DFT results

| crystal | theory | remark | result |
|---|---|---|---|
| P21212 Pd7Se4(100) on Im-3m W(110), fit 2 | r2SCAN+rVV10 | - | W_sep 3.87 J/m²; shortest nearest-neighbor distance across the interface 2.56 Å; V_CPD 0.137 eV |
| Mo5Si3(110) [I4/mcm]/GaAsO4(01-12) [P3121] | r2SCAN+rVV10 | this method failed a lab check: work of separation | W_sep 1.89 J/m² |
| TaS2(0001) [P63/mmc]/ZrO2(100) [P42/nmc] | r2SCAN+rVV10 | - | shortest nearest-neighbor distance across the interface 2.87 Å; interface dipole Δ 0.306 eV |
| PbBr2(100) [Pnma]/SnO2(100) [P42/mnm] heterojunction | r2SCAN+rVV10 with HSE06 band edges | - | valence band offset Ev(PbBr2) − Ev(SnO2) 1.36 eV; conduction band offset Ec(PbBr2) − Ec(SnO2) 2.02 eV |
| Sr2SnS4(010) [Ama2]/BaTiO3(010) [Amm2] | r2SCAN+rVV10 | - | W_sep 1.04 J/m²; shortest nearest-neighbor distance across the interface 2.42 Å; interface dipole Δ 0.00112 eV |
| I-42m Cu2ZnSiTe4(001) on R-3m CuGaO2(01-12) | r2SCAN+rVV10 with HSE06 band edges | - | valence band offset Ev(Cu2ZnSiTe4) − Ev(CuGaO2) 1.41 eV; conduction band offset Ec(Cu2ZnSiTe4) − Ec(CuGaO2) -0.156 eV |
| β-Ga1.25Al0.75O3/β-AlGaO3 heterojunction, coherently strained to (−201)-oriented β-Al1.5Ga0.5O3 | a dielectric-dependent hybrid with spin–orbit coupling | this method failed a lab check: barrier for holes | valence band offset Ev(β-Ga1.25Al0.75O3) − Ev(β-AlGaO3) 0.0837 eV |
| Pd5B2(100) [C2/c]/LaMg(111) [Pm-3m] | r2SCAN+rVV10 | - | W_sep 3.61 J/m²; shortest nearest-neighbor distance across the interface 2.62 Å; V_CPD 1.68 eV |
| NbPd3(101) [I4/mmm]/TaON(100) [P21/c] | r2SCAN+rVV10 | this method failed a lab check: work of separation | W_sep 2.48 J/m² |
| ZrSi2(010) [Cmcm] contact on AlInAs2(001) [P-4m2] [zincblende (100)] | r2SCAN+rVV10 with HSE06 band edges | this method failed a lab check: a barrier's change between two metals on one substrate | n-SBH 0.559 eV; p-SBH 0.839 eV |
| Be(0001) [P63/mmc]/HfN(100) [Fm-3m] | r2SCAN+rVV10 | - | W_sep 2.56 J/m²; shortest nearest-neighbor distance across the interface 1.83 Å; V_CPD 3.22 eV |
| Pnma SrY2O4(001) on Pmc21 ScAlN2(010) [wurtzite (10-10)] | r2SCAN+rVV10 | - | W_sep 2.10 J/m²; shortest nearest-neighbor distance across the interface 2.09 Å; interface dipole Δ -0.301 eV |